Calculated properties

crystal; symmetry; system; method; remark; direct NMP hole capture cross section, 300 K, charge state 0 [cm²]
β-trisilicon tetranitride; P63/m, hexagonal; arsenic-on-nitrogen substitution (As(N)), N sublattice position coordinated by 3 Si atoms, mean separation 1.73 Å, total spin magnetization 1 μB (charge state +1), 0 μB (charge state 0), metastable state of the 0 defect; r2SCAN + one-dimensional multiphonon theory with HSE06 coupling; "one charge is never the lowest (negative U); other routes probably dominate; such values missed their lab check badly, and real capture can be far faster"; 1e-17